Calculated properties

Q: What does transition-state theory on r²SCAN+rVV10 give for one H2O molecule in Si$_{4}$O$_{5}$N$_{2}$ (amorphous) (at one cell's bottleneck, in a ring of 7 Si, 3 N and 4 O atoms, centred 2.07 Å from the nearest atom of the undisturbed glass, closest contact H to O 1.73 Å) (remark: not checked against measurements; a learned potential made the glass; may hold only below about 10^2 Pa; for the intact gas, which may also react with the glass; a lower path may be missing; uncertain by an order of magnitude or more; a real film may be far more permeable)?
A: The log₁₀[P/(mol m⁻¹ s⁻¹ Pa⁻¹)] (that cell, dilute gas, 25 °C) is -33.3.

Q: What does r²SCAN with semicore states give for an In atom (bonded to 5 O at 2.08 to 2.22 Å) (the lower in coupling of 2 such) in indium zinc oxide (amorphous, 5 In per 1 Zn) (defect-free, quenched sample 5) (remark: such values missed their lab check, which had only other elements; a learned potential made the glass)?
A: The ¹¹⁵In quadrupolar coupling constant C_Q is 268 MHz.

Task: estimate the r²SCAN on HSE06 geometries result for Pb on Hf's site in monoclinic HfO2 [P21/c] (charge +1, spin 1/2, about C1 symmetry, nucleus: O with 3 Hf at 2.04 to 2.16 Å, 2.72 Å from the atom with the most spin) (remark: in a test radical the isotropic part was over 25% off the all-electron value).
Answer: isotropic part of the ¹⁷O hyperfine tensor -16.3 MHz and anisotropic ¹⁷O hyperfine coupling constant b (A∥ = a + 2b) -16.0 MHz

Q: What does detailed balance with unit sticking on optB88-vdW//rev-vdW-DF2 give for SiH$_{3}$N(CH$_{3}$)$_{2}$(ads) on the mixed Sc–Si termination of ScSi(010) (unit cell edges c < a < b) (remark: the same calculation in rev-vdW-DF2 missed its lab check on binding energies; some starts fell apart, so it may be short-lived)?
A: The log10 of the thermal desorption rate constant k$_{des}$ in s⁻¹ at 200 °C is 0.5, the log10 of the thermal desorption rate constant k$_{des}$ in s⁻¹ at 300 °C is 3.7 and the log10 of the thermal desorption rate constant k$_{des}$ in s⁻¹ at 400 °C is 5.8.

Task: estimate the r²SCAN with semicore states result for a Zn atom (bonded to 4 O at 1.91 to 2.09 Å) in gallium zinc oxide (amorphous, 1 Ga per 1 Zn) (defect-free, quenched sample 3) (remark: such values missed their lab check; a learned potential made the glass; the sign means little, as η is near 1).
Answer: ⁶⁷Zn quadrupole coupling constant (C_Q) 25.2 MHz

Task: estimate the ωB97X-D3(BJ) result for the reactant complex of the gas-phase abstraction Mo((CH3)3CN)2Cl2 + SiCl3 → Mo((CH3)3CN)2Cl + SiCl4 (doublet).
Answer: net spin population (α − β) on the first reactant moiety 0.43

Q: What does DFT (r2SCAN) give for the Σ67 (337)[1-10] symmetric tilt grain boundary in rock-salt MgO?
A: The radius of the largest sphere that contains no nucleus is 2.43 Å.

Q: What does r²SCAN+rVV10 give for WCl$_{5}$ on clean Ta-terminated θ-TaN(0001) (coverage 1.12 per nm², reacted: split into WCl2 (on Ta) and 3 × Cl (on Ta), 3 W-Cl bonds opened) (remark: this method missed its lab check; the surface is metastable, as it has a lower form; other products may be lower)?
A: The ΔE$_{ads}$, reactive, from the gas phase (exothermic < 0) is -9.87 eV.

Task: estimate the LC-ωPBE-D3(BJ)/SMD//B3LYP-D4 with no outer waters result for the aqueous conversion of [Cd(CH2N5)(OH)(H2O)4] (distorted octahedral, singlet, ligand bound by 1 ring N) to [Cd(CH2N5)(OH)(H2O)2] (tetrahedral, singlet, ligand bound by 1 ring N) (balanced by liquid water; ligand, in any protonation state: 5-aminotetrazolate) (remark: not checked against measurements).
Answer: standard free energy change ΔG° at 25 °C -7.4 kJ mol⁻¹

Q: What does r²SCAN molecular dynamics give for one impact of a neutral 5 eV F atom on rearranged form of amorphous SiO2 with F (incident along the normal, on a line that passes 0.56 Å from F 1.4 Å below the top and 0.92 Å from Si 2.3 Å below the top, slab at 0 K) (remark: one trajectory, not a mean; a learned potential made the glass)?
A: The maximum depth d$_{max}$ of F below the topmost host atom (negative above it) is 1.31 Å, the projectile–F d$_{min}$ over the whole run is 1.49 Å, the projectile–O d$_{min}$ over the whole run is 2.04 Å, the projectile–Si d$_{min}$ over the whole run is 1.51 Å, the energy of the most energetic O recoil in the target is 0.38 eV and the energy of the most energetic Si recoil in the target is 0.82 eV.

Q: What does DFT (r2SCAN) give for H interstitial near the interface of a-SiO$_{2}$ and the (-201) face of β-phase Ga$_{2}$O$_{3}$ (5.9 Å into the amorphous SiO2 from interface 2, bonded to 1 O at charge +1, bonded to 1 Si at charge -1) (remark: one site in one model; a metastable level in HSE06; includes a wider rearrangement of the stack; not converged with the cell's size; the same calculation in HSE06 missed its lab check)?
A: The ε(0/-1) − E$_{VBM}$(β-Ga$_{2}$O$_{3}$) is 0.83 eV.

Q: What does hybrid DFT (HSE06) give for the point defect $\mathrm{Sb_{La}}$ in hexagonal La$_{2}$O$_{3}$ (charge +1, spin 1/2, about C3v symmetry, nucleus: La with 7 O at 2.40 to 2.75 Å, 5.65 Å from the atom with the most spin, mean of 3 alike) (remark: this charge is never the stable one; the isotropic part lacks core polarization)?
A: The isotropic HFCC for lanthanum-139 is 9.46 MHz and the anisotropic ¹³⁹La hyperfine coupling constant b (A∥ = a + 2b) is 1.44 MHz.